Computed values

formula & symmetry & method & result \\
\hline
tetragonal ordered Zr$_{2.5}$Ti$_{0.5}$Sn & I4/mmm & SevenNet-l3i5 (machine-learned potential) & polycrystalline shear wave velocity 1.990 km/s; Debye temperature Θ$_D$ from the average sound velocity 239.6 K \\
rhombohedral ordered Zr$_{0.75}$Ti$_{0.25}$Se$_2$ & R$\bar{3}$m & HISS+SOC & calculated bandgap energy 0.71 eV \\